Crystal & Space group & Case & Method & Result \\
\hline
Cr$_2$PdTe$_6$ & P$\bar{3}$1m & at 2 GPa & DFT-PBEsol & total magnetic moment per atom 0.55 μB/atom \\
SnBr$_2$ & P$\bar{3}$m1 & - & DFT (LDA) & bulk modulus K 19 GPa \\